ScTi4Fe5 (P4/mmm) by r2SCAN → ratio of absorption cross-section to particle volume for a small sphere suspended in water at wavelengths of 400 to 700 nm 7.1 μm²/μm³, ratio of absorption cross-section to particle volume for a small sphere suspended in water at wavelengths of 700 to 1350 nm 2.3 μm²/μm³
Ca3Cu2O4F2 (I4/mmm) by r2SCAN → antiferromagnetic transition temperature 271 K, mean-field estimate of the ordering temperature 453 K, Weiss temperature -318 K, magnon bandwidth 568 meV, spin-wave velocity v_sw (maximum) 180 km/s
MgHfZn6 (Amm2) by r2SCAN → ratio of absorption cross-section to particle volume for a small sphere suspended in water at wavelengths of 400 to 700 nm 12 μm²/μm³, ratio of absorption cross-section to particle volume for a small sphere suspended in water at wavelengths of 700 to 1350 nm 4.6 μm²/μm³
V2FeRuAs2 (Pm) by r²SCAN shifted to the HSE06 gap → long-wavelength index of refraction 4.51, ε_∞ 20.4, n(589 nm) 6.88, long-wavelength birefringence 0.044, optical birefringence at 589 nm 0.234, optical absorption edge at 1 μm⁻¹ (direct transitions only) 1.88 eV
Ti4CuN2 (Cmcm) by r2SCAN → elastic stiffness constant C44 97.0 GPa, elastic stiffness constant C55 140 GPa, elastic stiffness constant C66 149 GPa
Fe2Rh4ZnGa (P4/mmm) by r2SCAN → elastic stiffness constant C11 372 GPa, elastic stiffness constant C12 120 GPa, elastic stiffness constant C13 161 GPa, elastic stiffness constant C33 328 GPa, elastic stiffness constant C44 126 GPa, elastic stiffness constant C66 83.4 GPa
Mo9NiSi6 (I-42m) by r2SCAN → ratio of absorption cross-section to particle volume for a small sphere suspended in water at wavelengths of 400 to 700 nm 12 μm²/μm³, ratio of absorption cross-section to particle volume for a small sphere suspended in water at wavelengths of 700 to 1350 nm 3.1 μm²/μm³
LiAtO3 (P6_3) by HSE06 → calculated direct gap E_g^dir 4.36 eV, calculated band gap in the presence of spin-orbit coupling 2.88 eV, calculated lowest direct energy gap with spin–orbit effects 3.23 eV
C12H11IO (P-1) by r²SCAN+rVV10 → electron m* at 28° relative to [111] 1.2 mₑ, electron m* at 2° relative to [1−1−1] 1.7 mₑ, electron m* at 11° relative to [01−1] 8.3 mₑ
C4H8Br2CdO4Pb2 (P-1) by r²SCAN+rVV10 → ΔH_f -0.6 eV per atom
Ba3ErNp2O9 (Cm) by r2SCAN → b-axis electron effective mass 14 mₑ
Cs2TlYF6 (Fm-3m) by HSE06 → calculated energy band gap 6.0 eV
CuIrS4 (P2_1/c) by r2SCAN → bulk modulus K 122 GPa
Li2Po (Fm-3m) by r²SCAN+rVV10 → formation energy relative to the convex hull 0.0 meV/atom, cohesive energy per atom 2.88 eV per atom, ρ 4.98 g/cm^3, ΔH_f (incl. SOC) -0.901 eV per atom
Ca4MgSn3 (I4/mcm) by r2SCAN → size of the Mg NMR quadrupolar coupling C_Q 1.31 MHz, highest pure quadrupole resonance frequency of magnesium 0.392 MHz
Zn2Mn2Nb2O9 (P-3c1) by r²SCAN+U → electron DOS mass m_de 0.68 mₑ, effective density of states for electrons at T = 300 K 1.4e+19 cm^-3, splitting between the lowest CB and the next like-spin CB 0.15 eV, hole mass 3.9 mₑ, DOS effective mass m*_DOS (holes) 5.0 mₑ, valence band effective density of states N_v at 300 K 2.8e+20 cm^-3
Ba2In15Bi2 (R-3m) by r2SCAN → Im ε_inter at ħω = 3 eV 9.1, Im ε_inter at ħω = 5 eV 2.2
YRuAl3 (Pm-3m) by r2SCAN → ratio of absorption cross-section to particle volume for a small sphere suspended in water at wavelengths of 400 to 700 nm 15 μm²/μm³, ratio of absorption cross-section to particle volume for a small sphere suspended in water at wavelengths of 700 to 1350 nm 5.2 μm²/μm³
SrCu4TiO(PO4)4 (P42_12) by r²SCAN+U → occupation n_3d per Cu atom 9.2, VBM-referenced center of mass of the occupied Cu 3d partial DOS -3.16 eV, occupation n_3d per Ti atom 2.0, VBM-referenced center of mass of the occupied Ti 3d partial DOS -3.04 eV, occupation n_3p per P atom 1.0, VBM-referenced center of mass of the occupied P 3p partial DOS -5.34 eV
MnCoP (Pnma) by r2SCAN → plasma frequency ω_p 2.15 eV, rms band velocity at the Fermi level 2.60 ×10⁵ m/s, ρλ 32.8 ×10⁻¹⁶ Ω m², min. plasma freq. 2.06 eV, ħω_p (max) 2.23 eV, resistivity–mean free path product along the best axis 32.6 ×10⁻¹⁶ Ω m²
V4SiTe8 (F-43m) by r²SCAN+rVV10 → net spin moment 0.6 μB/atom
SrPtH3 (C2/c) by r2SCAN → minimum platinum–hydrogen bond distance d_min 1.64 angstrom, minimum strontium–hydrogen bond distance d_min 2.50 angstrom
Zn2MnSe3 (Cc) by r2SCAN → CBM effective mass 0.23 mₑ
Sr4PS2Cl (I4/mmm) by r²SCAN+SOC → hole-band spin splitting 0.00 meV, valence-band spin-splitting coefficient α 0.00 eV Å, conduction-band spin splitting Δ_c 0.00 meV, k-linear conduction-band spin-splitting coefficient 0.00 eV Å